Simulation summary

vdW-DF-cx gives V2MoSe6 in P6_3/mmc, no. 194 (remark: the magnetic order is undecided) a maximum atomic magnetic moment μ_max of 0.79 Bohr magnetons, a μ_0M_s of 0.11 T, a magnitude of the spin polarisation P at the Fermi energy of 33 % and a min(E_non-FM) − EFM of 0.0 meV per magnetic atom. r2SCAN gives SrBiRuO6 in P312 a maximum atomic magnetic moment μ_max of 1.46 Bohr magnetons, a μ_0M_s of 0.00 T and a min(E_non-FM) − EFM of -60 meV per magnetic atom. PBEsol predicts that MgCrSi in P4/nmm, no. 129 has a maximum atomic magnetic moment μ_max of 1.26 Bohr magnetons, a μ_0M_s of 0.00 T, a magnitude of the spin polarisation P at the Fermi energy of 0.00 % and a min(E_non-FM) − EFM of -36 meV per magnetic atom. r²SCAN+U gives NiMoO3 in C2, no. 5 a maximum atomic magnetic moment μ_max of 1.66 Bohr magnetons, a μ_0M_s of 0.00 T and a min(E_non-FM) − EFM of -38 meV per magnetic atom. HSE06 gives Ge2TcO6 in Pnnm a maximum atomic magnetic moment μ_max of 1.66 Bohr magnetons and a μ_0M_s of 0.00 T. r2SCAN predicts that Zr3Ti2Mn3 in Cm, no. 8 has a maximum atomic magnetic moment μ_max of 3.14 Bohr magnetons, a μ_0M_s of 0.05 T and a magnitude of the spin polarisation P at the Fermi energy of 1 %. r2SCAN predicts that FeCo5Pd2N2 in I4/mmm, no. 139 has a maximum atomic magnetic moment μ_max of 2.90 Bohr magnetons, a μ_0M_s of 1.32 T, a magnitude of the spin polarisation P at the Fermi energy of 83 % and a min(E_non-FM) − EFM of 83 meV per magnetic atom. r²SCAN+rVV10 gives PdCr2Se4 in C2/m, no. 12 a maximum atomic magnetic moment μ_max of 2.91 Bohr magnetons, a μ_0M_s of 0.00 T, a magnitude of the spin polarisation P at the Fermi energy of 0.00 % and a min(E_non-FM) − EFM of -24.8 meV per magnetic atom. r2SCAN gives GaZrO4 in P1, no. 1 a maximum atomic magnetic moment μ_max of 0.59 Bohr magnetons, a μ_0M_s of 0.03 T and a min(E_non-FM) − EFM of -1 meV per magnetic atom. r2SCAN gives MnGaSi in P4/nmm, no. 129 a maximum atomic magnetic moment μ_max of 2.39 Bohr magnetons, a μ_0M_s of 0.62 T, a magnitude of the spin polarisation P at the Fermi energy of 35 % and a min(E_non-FM) − EFM of 35 meV per magnetic atom. PBEsol gives BaCoPd4 in P-6m2, no. 187 a maximum atomic magnetic moment μ_max of 1.92 Bohr magnetons, a μ_0M_s of 0.00 T, a magnitude of the spin polarisation P at the Fermi energy of 0.00 % and a min(E_non-FM) − EFM of -16 meV per magnetic atom. r2SCAN predicts that WMn2B2 in Cmmm, no. 65 has a maximum atomic magnetic moment μ_max of 2.55 Bohr magnetons, a μ_0M_s of 0.77 T, a magnitude of the spin polarisation P at the Fermi energy of 12 % and a min(E_non-FM) − EFM of 7 meV per magnetic atom. HSE06 gives CaV6Tc4O24 in R-3 a maximum atomic magnetic moment μ_max of 1.64 Bohr magnetons, a μ_0M_s of 0.00 T and a min(E_non-FM) − EFM of -46 meV per magnetic atom. r²SCAN+rVV10 predicts that VSb2Se7 in C2/m, no. 12 (remark: the magnetic order is undecided) has a maximum atomic magnetic moment μ_max of 1.82 Bohr magnetons, a μ_0M_s of 0.09 T, a magnitude of the spin polarisation P at the Fermi energy of 45 % and a min(E_non-FM) − EFM of 0.0 meV per magnetic atom. r2SCAN predicts that Nb8Fe7IrSb8 in Imm2, no. 44 (remark: the magnetic order is undecided) has a maximum atomic magnetic moment μ_max of 1.37 Bohr magnetons, a μ_0M_s of 0.03 T and a magnitude of the spin polarisation P at the Fermi energy of 37 %. r²SCAN+U predicts that NiIn2GeO6 in P1, no. 1 has a maximum atomic magnetic moment μ_max of 1.71 Bohr magnetons, a μ_0M_s of 0.00 T and a min(E_non-FM) − EFM of -3 meV per magnetic atom. r²SCAN+U predicts that Nd2CoMnO6 in C2/c, no. 15 (remark: 4f moments left out) has a maximum atomic magnetic moment μ_max of 2.75 Bohr magnetons and a μ_0M_s of 0.61 T. r2SCAN gives Heusler Ir2MnGa a maximum atomic magnetic moment μ_max of 3.78 Bohr magnetons, a μ_0M_s of 0.00 T, a magnitude of the spin polarisation P at the Fermi energy of 0.00 % and a min(E_non-FM) − EFM of -19 meV per magnetic atom. r²SCAN+U gives MnV4O5 in C2/m a maximum atomic magnetic moment μ_max of 4.18 Bohr magnetons and a min(E_non-FM) − EFM of -253 meV per magnetic atom. r²SCAN+rVV10 predicts that CuHg3AlO5 in P21/c has a maximum atomic magnetic moment μ_max of 0.59 Bohr magnetons, a μ_0M_s of 0.00 T and a min(E_non-FM) − EFM of -24 meV per magnetic atom. r2SCAN gives BaVSe4 in P31c (remark: the magnetic order is undecided) a maximum atomic magnetic moment μ_max of 1.29 Bohr magnetons and a μ_0M_s of 0.02 T. r²SCAN+U+rVV10 predicts that SnVO2 in Pc, no. 7 (remark: the magnetic order is undecided) has a maximum atomic magnetic moment μ_max of 1.50 Bohr magnetons, a μ_0M_s of 0.10 T, a magnitude of the spin polarisation P at the Fermi energy of 0.00 % and a min(E_non-FM) − EFM of -5 meV per magnetic atom. r²SCAN+rVV10 predicts that La2Co2S5 in P-4m2, no. 115 has a maximum atomic magnetic moment μ_max of 2.27 Bohr magnetons, a μ_0M_s of 0.00 T, a magnitude of the spin polarisation P at the Fermi energy of 0.00 % and a min(E_non-FM) − EFM of -160 meV per magnetic atom. r2SCAN predicts that V3MoC4 in P6_3/mmc, no. 194 (remark: the magnetic order is undecided) has a maximum atomic magnetic moment μ_max of 0.19 Bohr magnetons, a μ_0M_s of 0.06 T, a magnitude of the spin polarisation P at the Fermi energy of 42 % and a min(E_non-FM) − EFM of 1.1 meV per magnetic atom. r²SCAN+U+rVV10 predicts that SnV2O5 in P21/c has a maximum atomic magnetic moment μ_max of 1.52 Bohr magnetons, a μ_0M_s of 0.00 T and a min(E_non-FM) − EFM of -15 meV per magnetic atom. r2SCAN gives HfMnNiZn2Ge4 in P3m1, no. 156 a maximum atomic magnetic moment μ_max of 3.80 Bohr magnetons and a min(E_non-FM) − EFM of -32 meV per magnetic atom. r2SCAN predicts that V3Ni2Si in Fd-3m, no. 227 has a maximum atomic magnetic moment μ_max of 1.23 Bohr magnetons, a μ_0M_s of 0.79 T, a magnitude of the spin polarisation P at the Fermi energy of 13 % and a min(E_non-FM) − EFM of 10 meV per magnetic atom. r2SCAN gives Gd2NbO5 in P4/n, no. 85 (remark: the magnetic order is undecided) a maximum atomic magnetic moment μ_max of 6.83 Bohr magnetons, a μ_0M_s of 0.00 T and a min(E_non-FM) − EFM of -2.8 meV per magnetic atom. r²SCAN+U predicts that Li8Mn3Si4O15 in Cm has a maximum atomic magnetic moment μ_max of 3.88 Bohr magnetons, a μ_0M_s of 0.00 T and a min(E_non-FM) − EFM of -182 meV per magnetic atom. PBEsol predicts that Ti4CrZn3Ga8 in P4/mmm, no. 123 (remark: the magnetic order is undecided) has a maximum atomic magnetic moment μ_max of 0.89 Bohr magnetons, a μ_0M_s of 0.00 T, a magnitude of the spin polarisation P at the Fermi energy of 0.00 % and a min(E_non-FM) − EFM of -1 meV per magnetic atom. r²SCAN+rVV10 gives MgV4Pd2 in I4/mmm a maximum atomic magnetic moment μ_max of 1.33 Bohr magnetons, a μ_0M_s of 0.00 T, a magnitude of the spin polarisation P at the Fermi energy of 0.00 % and a min(E_non-FM) − EFM of -58 meV per magnetic atom. r²SCAN+rVV10 predicts that Cr4Sb2P3 in P2_1, no. 4 has a maximum atomic magnetic moment μ_max of 2.68 Bohr magnetons, a μ_0M_s of 0.00 T and a magnitude of the spin polarisation P at the Fermi energy of 0.00 %.